Calculated properties

WC predicts that NaMgAs (space group P4/nmm) ([001] axis strained by +1.5%, remaining dimensions unchanged) has a calculated VBM–CBM gap of 0.8 eV.
vdW-DF-C09 gives Sr2ZrSnO6 (space group Pmm2) a calculated lowest direct band-gap energy E_dir of 2.842 eV.
GFN1-xTB (tight binding) predicts that InGa3O6 (space group Cm) (+3% biaxial strain in the (001) plane) has a cell volume per atom of 12 A^3/atom.
revPBE+D3(BJ) predicts that silicon dioxide (SiO2) (space group Imma) (under biaxial strain of -0.8% in the (100) plane) (remark: doubtful) has a mh* (harmonic average over directions) of 1.937 m0.